r2SCAN+D3(BJ) run on BiSbS2I2 [Pmn21, No. 31], nanosheet, 1L finished: energy of formation = -0.51 eV/atom
DFT-LDA run on chalcopyrite CuBSe2 [I-42d], (110) surface, 5.6 Å film finished: ionization energy = 5.55 eV
r2SCAN meta-GGA run on (001) TiHf4N4 surface [I4/m, No. 87], 9.0 Å thick film finished: mean distance to the nearest neighbour = 2.154 Å, distance between the film's outermost nuclei = 6.909 Å, shortest distance between two atoms = 2.123 Å
DFT (PBEsol) run on Mo2Nb2Ta3P7 [P3m1, No. 156], hafnium-for-niobium substitution (Hf_Nb) (site 2 of 2), on 1 of 6 sublattice sites finished: substitution energy = -0.15 eV
HSE06 hybrid DFT run on Mg2SrN2 [P4mm, No. 99], copper-for-magnesium substitution (Cu_Mg), 25% Cu doping finished: net spin moment of the cell = 1 μB, largest spin moment on one atom = 0.363 μB
HISS run on (010) sigma-Ni2P2O7 surface, 4.9 Å thick film (remark: not the ground state) finished: calculated band gap = 5.46 eV
HSE12s run on InZn7Ca2 [C222, No. 21] finished: density of states within about 0.4 eV of the Fermi level = 0.371 states/eV per atom
DFT (PBEsol) run on NbV2Ga2, (001) film, about 10 Å thick ({110} on the underlying tetragonal axes), with W for the outermost V finished: calculated band gap = 0.00 eV
r2SCAN meta-GGA run on Ru3TaB [Pm-3m, No. 221] finished: density of states within about 0.4 eV of the Fermi level = 0.282 states/eV per atom
HSE06 hybrid DFT run on Ir2Hf2La [I4/mmm, No. 139], neutral hafnium antisite on the lanthanum site (Hf_La), simulation box of 25 atoms finished: density of states within about 0.4 eV of the Fermi level = 0.684 states/eV per atom
DFT (PBEsol) run on Mn4GeS8, thin (001)-oriented layer, thickness t ≈ 14 Å (ordered-cell indices), Te substitution at the outermost S sites (remark: doubtful) finished: calculated band gap = 0.00 eV
HSE06 hybrid DFT run on AlB2As2Sb [P3m1, No. 156] finished: bulk modulus = 99 GPa